Calculations on an O atom (bonded to 2 In and 1 Zn; 2.82 Å from the defect) at interstitial H (charge -1; as a hydroxyl; nearest metals In at 2.6 Å, Zn at 2.6 Å, Zn at 2.6 Å, In at 2.7 Å and In at 2.8 Å) in a-In–Ga–Zn–O with cation ratio In:Ga:Zn = 2:1:2 with r2SCAN meta-GGA (remark: such values missed their lab check; a learned potential made the glass; it may ionize in a larger cell; metals trap two of the electrons, and in HSE06 such forms are almost never as stable as charge +1) yield a ¹⁷O quadrupolar coupling constant C_Q of 5.23 MHz and a quadrupole asymmetry parameter η of 0.48.

Calculations on gaseous Hf(OMe)4(NMe3) (name: tetramethoxo(trimethylamine)hafnium) with binary-encounter-Bethe (BEB) theory on G0W0 levels//ωB97X-D3(BJ) (remark: not checked against measurements) yield a Maxwellian-averaged ionization rate coefficient at an electron temperature of 2 eV of 8.6e-16 m³/s, a Maxwellian-averaged ionization rate coefficient at an electron temperature of 3 eV of 7e-15 m³/s, a Maxwellian-averaged ionization rate coefficient at an electron temperature of 5 eV of 4.6e-14 m³/s and a Maxwellian-averaged ionization rate coefficient at an electron temperature of 10 eV of 2.4e-13 m³/s.

Calculations on Ni on one top-plane Si site of the Si-terminated C49-TiSi₂(021) surface (a < c < b axis convention, Ni leaves the site on relaxation) with BEEF-vdW on rescaled rev-vdW-DF2 geometries (remark: the same calculation in rev-vdW-DF2 missed its lab check on pure metals; the real surface would probably be partly covered by its own adatoms; reference state: not fully relaxed) yield a segregation energy relative to the equivalent site 5.4 Å below the surface (negative if this site is favored) of -0.09 eV.

With ωB97X-D3(BJ), we obtain for the gas-phase TS for protolytic formation of Ni(CH₂CHCH₂)(PH₂) from Ni(CH₂CHCH₂)₂ and PH₃ with release of CH₃CHCH₂ (singlet pathway) a breaking Ni–C bond length of 2.00 angstrom, a bond order (Mayer) of the Ni–C bond undergoing cleavage of 1.47, a breaking H–P bond length of 1.87 angstrom, a bond order (Mayer) of the H–P bond undergoing cleavage of 0.38, a distance between the Ni and P atoms of the bond being made of 2.31 angstrom and a MBO(Ni···P) for the bond being formed of 0.68.